crystal	symmetry	system	theory	result
LaCr₃O₆	Cmcm, orthorhombic	temperature: 600	Boltzmann equation in r²SCAN+U	mean width of the phonons, as a share of their frequency, at 600 K by the Boltzmann equation in r2SCAN+U 1.42 %; share of the lattice thermal conductivity that is tunnelling between modes at 600 K by the Boltzmann equation in r2SCAN+U 3.73 %
LaCrO₄	I4₁/amd, tetragonal	temperature: 600	Boltzmann equation in r²SCAN+U	mean width of the phonons, as a share of their frequency, at 600 K by the Boltzmann equation in r2SCAN+U 11.18 %
Sr₇Mn₄O₁₅	P2₁/c, monoclinic	temperature: 600	Boltzmann equation in r²SCAN+U	mean width of the phonons, as a share of their frequency, at 600 K by the Boltzmann equation in r2SCAN+U 6.59 %; share of the lattice thermal conductivity that is tunnelling between modes at 600 K by the Boltzmann equation in r2SCAN+U 59.57 %